Calculated properties

amorphous In-Ga-Zn oxide (In:Ga:Zn = 1:3:6), O atom (bonded to 1 Ga and 3 Zn at 1.83 to 2.22 Å), defect-free, quenched sample 8 by HSE06 on r2SCAN geometries (remark: such values missed their lab check; a learned potential made the glass) => ¹⁷O C_Q 3.42 MHz
reactant complex of the gas-phase protolysis Pt(CH3)CpF2 + HF → PtCpF3 + CH4, singlet by ωB97M-V//ωB97X-D3(BJ) (remark: not checked against measurements) => 298 K enthalpy referenced to the isolated reactants -66.5 kJ/mol
fluorinated m-HfO₂(-111) with 18.3 F/nm², ligand transfer F* + AlCl2(CH3) → Cl* + AlFCl(CH3), which hands Cl to a top Hf atom (originally bonded to 5 F and 3 O), 1.31 nm² cell by HSE06-D3(BJ)//r2SCAN+rVV10 (remark: not checked against measurements; other bonds change too; the starting site has a lower form; the surface is metastable, as it has a lower form) => energy of the separated products relative to the separated reactants 0.38 eV, reaction energy with products still adsorbed, relative to the separated reactants -0.03 eV, E_des(product) 0.41 eV
short-circuited Ir(111)/Hf₀.₅Zr₀.₅O₂(111)/Ir(111) capacitor with the film in the ferroelectric Pca2_1 phase, 6 cation planes thick, ordered alloy, fcc Ir strained to fit the film, abrupt single-domain model, polarization counted from cubic fluorite, with 1 O removed for each outermost cation at its top interface, polarized toward the top interface by TASK on r2SCAN+rVV10 geometries (remark: not checked against measurements) => top-contact Schottky barrier for electrons minus that of the stoichiometric contact -1.14 eV
a-In₂O₃, O atom (bonded to 3 In; 3.57 Å from the defect) at interstitial H (charge +1; as a hydroxyl; nearest metals In at 2.6 Å, In at 2.7 Å, In at 3.1 Å, In at 3.3 Å and In at 3.4 Å) by r2SCAN (remark: such values missed their lab check; a learned potential made the glass; includes a lasting rearrangement of the glass) => ¹⁷O C_Q -3.48 MHz, EFG tensor asymmetry 0.72
interstitial O atom near the interface of Al₂O₃ with GaN(0001), 3.8 Å into the amorphous Al2O3 from interface 1, the Ga face, (0001), of GaN against Al2O3, bonded to 2 Al + 1 Ga at charge 0, bonded to 2 Al + 1 Ga at charge -2 by r2SCAN (remark: one site in one model; shallow levels aren't counted; includes a wider rearrangement of the stack; the defect moves or rebonds away from this site) => thermodynamically stable charge state for E_F at the GaN valence band maximum 0.00 e, equilibrium charge state with E_F at the conduction band edge of GaN -2 e
[Cu(H₂PO₄)₃(H₂O)₂]− in water, square pyramidal, doublet, ligand bound by 3 phosphoryl O, protonated at phosphoryl O ×6; ligand, in any protonation state: phosphate by ωB97M-V/SMD//B3LYP-D4 with no outer waters => intrinsic atomic orbital (IAO) charge of the Cu atom 1.45 e, average H₂PO₄ ligand charge (IAO) -0.85 e, mean IAO partial charge on the H₂O ligands 0.05 e, charge of the most positive hydrogen atom in the intrinsic atomic orbital basis 0.437 e, spin population ρ_s(Cu) 0.78
Si₂₈B₂₄N₅₄C₈H₁₀ model of amorphous SiBCN with 8 at.% hydrogen, reaction B-N + CH3OH → B-OCH3 + H-N of one molecule with one B-N bond, at one 1.43 Å bond picked as typical, with the attacked B bonded to 2 N and 1 C, and the leaving N to 2 B and 1 Si at angles of 107° and 120° to the bond, at the transition state by r2SCAN+rVV10 (remark: the glass is a bond-switching model; other bonds change too; the highest of 2 saddles; the H passes by way of another atom; the attacked bond doesn't fully break) => ν_imag (rest of the glass frozen) 1614 cm-1, distance between the attacked B and the leaving N 1.63 Å, distance between the attacked B and the O of the molecule 1.60 Å, internuclear distance r from the transferred H to the O of the attacking molecule 2.18 Å, separation between the departing nitrogen and the hydrogen being transferred 1.31 Å
otherwise clean Si(111)-2×2 with adatoms, band of the bend of GeH bonded to three Si (2 modes per cell) at the reacting site before the step Cl* + H* → HCl(g) (at an adatom and the nearest rest atom (Si-Cl and Ge-H)), 1.5 nm² cell by rev-vdW-DF2 (remark: not checked against measurements) => surface-normal component of the infrared intensity per cell 0.0 km/mol
amorphous In-Ga-Zn oxide (In:Ga:Zn = 1:1:2), Zn atom (bonded to 4 O; 3.89 Å from the defect) at an O vacancy (charge 0; the missing O was bonded to 2 Ga and 1 Zn; nearest metals Ga at 1.5 Å, Ga at 1.7 Å, Zn at 2.0 Å, Zn at 3.5 Å and Ga at 3.6 Å) by r2SCAN (remark: such values missed their lab check; a learned potential made the glass) => C_Q (e²qQ/h) of ⁶⁷Zn -14.0 MHz, EFG tensor asymmetry 0.08
non-crystalline Si₂N₂O with functional groups at areal densities of 1.7 nm⁻² (NH₂), 3.4 nm⁻² (OH) and 3.4 nm⁻² (NH), etch step (*N)(*O)2Si(NH2) + H2O(g) → (*N)(*O)2Si(OH) + NH3(g) (H2O replacing NH2), at the Si that starts bonded to O at 1.63, O at 1.64, N at 1.71 and N at 1.72 Å, whose 1.71 Å bond breaks, 1.18 nm² cell by r2SCAN+rVV10 (remark: one patch of a glass that a learned potential made; one site of one small amorphous model; the surface is metastable, as it has a lower form) => highest occupied level of the slab relative to the vacuum level before reaction -5.58 eV, LUMO level of the slab before the etch step (E_vac = 0) -1.14 eV, outward dipole moment of the cell at the TS relative to the unreacted surface 0.11 e Å, Hirshfeld atomic charge q(Si) of the reacting atom at the TS 0.54 e
Ge-substituted ZnO (P63mc, Zn-site dopant fraction 2.78%, dopant concentration 1.2×10²¹ cm⁻³), periodic array of neutral dopants, at the undoped r2SCAN lattice, site symmetry 3m, no spin-orbit coupling by HSE06 on r2SCAN geometries (remark: not checked against measurements) => theoretical band gap E_g of the undoped host 2.514 eV
Ge dangling bond (backed by two O and one Ge) with P in place of the Ge near the interface of GeO2 on Ge(001) (model 2), 1.2 Å into the amorphous GeO2 from interface 1 by HISS (remark: one site in one model; shallow levels aren't counted; the defect moves or rebonds away from this site; its depth differs with its charge) => energetically favored charge state with E_F at the VBM of germanium 2 e, stable charge state at the Ge CBM 0.00 e
NiSi2 (space group Fm-3m), randomly placed Cu atoms on Si sites, 12.1 per 100 lattice sites, or 18% of the Si sites by PBEsol => volumetric mass density 5.50 g/cm^3, volume change relative to the perfect crystal with the same number of lattice sites (uncertainty at least 0.5 percentage points) -1.5 %
RuAl (space group Pm-3m), Cu-Cu pair (Cu on Ru's site), CsCl type structure, 108-site supercell, 3.08 Å apart, on lattice sites 2.98 Å apart, sharing 4 host neighbours by PBEsol on rescaled r2SCAN geometries (remark: not checked against measurements) => pair binding energy (positive when binding is favorable) 0.017 eV
α-Al₂O₃ (space group R-3c), complex of a C-for-Al substitution and a C-for-O substitution, charge 0, C1 symmetry by r2SCAN => bond length r(C–C) in the defect center 1.347 Å, total magnetic moment (spin contribution) 1 μ_B
a-In–Ga–Zn–O with cation ratio In:Ga:Zn = 4:2:3, In atom (neighbours O at 2.04, 2.10 and 2.12 Å; nearest metal Ga at 3.12 Å; 1.94 Å from the defect) with the most spin in its sphere at an O vacancy holding one H (charge 0; as H on metal; the missing O was bonded to 2 In and 2 Zn; nearest metals In at 1.9 Å, Zn at 2.2 Å, In at 2.3 Å, Zn at 2.3 Å and In at 3.3 Å) by r2SCAN (remark: not checked against measurements; a learned potential made the glass; this method's Ga and In couplings were 30 to 70% too small in two measured radicals; the isotropic part lacks core polarization; this form is never the stable one in HSE06) => ¹¹⁵In isotropic hyperfine coupling constant 3520 MHz, ¹¹⁵In A-tensor principal value (smallest by absolute value) 3435 MHz, ¹¹⁵In HFCC (intermediate-magnitude principal component) 3436 MHz, ¹¹⁵In hyperfine coupling tensor principal component (largest in magnitude) 3691 MHz
initially bare rutile SnO2(110), after adsorbing 3.1 HBr per nm², 1.29 nm² cell by r2SCAN+rVV10 (remark: sensitive to the slab's thickness) => vacuum level shift relative to the unmodified surface, referenced to the electrostatic potential deep in the slab -0.11 eV
HF₂⁻/NH₄⁺ etching of the Si-H bond of the Si(GeH₃)₃-H cluster (model for SiGe) in water, 3 further explicit waters, etchant at 1 mol/L, its parts already together, associative path by r2SCAN-D4/SMD//B3LYP-D4 (remark: this method missed its lab check; no saddle was found, so a constrained structure stands in for it) => G_rel of the Si–F bond-forming, H-transfer transition state TS1 (25 °C, zero at separated reactants) 70.0 kJ/mol
polar Pca2₁ phase of ZrO₂ with 6.25 cat.% Sr and compensating vacancies on 3.12% of O sites, clamped to the polar phase's (001) plane at +2% biaxial strain, in its own lowest orientation, one quasi-random Zr30Sr2O62 cell by r2SCAN (remark: not checked against measurements) => film energy relative to the polar orthorhombic phase (Pca2_1) film -17.0 meV per formula unit
Si–Si bond scission by OH⁻ in water for the silicon model cluster Si(OH)₃–SiF₃, 3 further explicit waters, etchant at 1 mol/L, associative path by ωB97M-V/SMD//B3LYP-D4 (remark: this method missed its lab check) => electronic energy of the entrance-channel complex relative to the separated-reactant asymptote -110.0 kJ/mol, ΔE_el(separated reactants → TS1, Si–O formation + 2 H transfers) -57.8 kJ/mol, electronic energy of adduct IM1 with respect to the separated reactants -122.4 kJ/mol, E_el(TS2, Si–Si breaking) − E_el(separated reactants) -105.0 kJ/mol, electronic energy ΔE of intermediate 2 (after bond scission, with a new group bound to the centre) referenced to the free reactants -162.6 kJ/mol, third transition-state electronic energy for 2 hydrogen transfers, referenced to infinitely separated reactants -83.8 kJ/mol
Ga substituting for As near the interface of HfO₂ on GaAs(110), 5.2 Å into the GaAs from interface 1, the upper (110) face of GaAs against HfO2, at a site bonded to 4 Ga by HISS (remark: one site in one model; the same calculation in HSE06 missed its lab check) => U_eff (q = 0) 0.55 eV, U_eff (q = -1) 0.10 eV
CHCCHCHO(ads) → CHCHCCH(ads) + O(ads) on the Pt(111) surface by r2SCAN+rVV10//rev-vdW-DF2 (remark: not checked against measurements) => ΔE_r (each adsorbed species calculated separately) 0.29 eV
amorphous Ga-Zn oxide (Ga:Zn = 1:2), H on metal at interstitial H (charge -1) by r2SCAN (remark: such values missed their lab check, which had only other elements; a learned potential made the glass; some sites include a lasting rearrangement of the glass; most sites probably have a lower form) => avg. absolute ²H QCC (C_Q, 29 sites) 0.064 MHz, unsigned quadrupolar coupling C_Q of the ²H nucleus, lowest value among 29 sites 0.039 MHz, magnitude of the ²H NQCC C_Q, highest of 29 sites 0.083 MHz, standard deviation (1σ) of the magnitude of the ²H quadrupolar coupling constant C_Q over 29 sites 0.013 MHz, mean absolute value of C_Q(H-2) over the 3 sites bonded to 1 Ga 0.077 MHz, mean magnitude of the nuclear quadrupole coupling constant C_Q of ²H over the 7 sites bonded to 1 Ga and 1 Zn 0.069 MHz